DFT results

With harmonic transition-state theory on r2SCAN+rVV10//rev-vdW-DF2, we obtain for the reaction CH3CH(CH3)OH* → CH3C(CH3)OH* + H* on Mo(110) precovered with 10.7 O per nm² (1.12 nm² cell) (remark: the same calculation in rev-vdW-DF2 missed its lab check on clean surfaces' barriers; the layer has a lower arrangement that the search missed; may be too fast, as any rise to the separated fragments isn't counted) a 200 °C forward rate constant, log10(k/s⁻¹) of -1.4, a 300 °C forward rate constant, log10(k/s⁻¹) of 1.0 and a 400 °C forward rate constant, log10(k/s⁻¹) of 2.7.